Computed values

| compound | system | method | remark | energy change on adsorption of the intact molecule (negative if bound) [eV] |
|---|---|---|---|---|
| amorphous SiO2 with 4.1 OH per 100 Å² of surface | MoCl5 adsorbed on a full inhibitor layer of 1,3-diisopropylimidazol-2-ylidene (bound by IiPr + H* → C9H17N2*; 0.7 per nm²), 1.45 nm² cell | r2SCAN+rVV10 | not checked against measurements; includes a rearrangement of the surface; one patch of a glass that a learned potential made; the slab has a lower form | -2.30 |